GdSCl [P2_1/c] by r2SCAN+rVV10 => shortest Gd–S bond length 2.74 Å, shortest Gd–Cl bond length 2.81 Å